Computed values

* ordered CdHf0.5Zr0.5O3 (R3, #146): HSE (remark: doubtful: it includes the strain energy of another functional's geometry) enthalpy of mixing ΔH_mix from the R32 end members CdZrO3 and CdHfO3 -0.115 meV per atom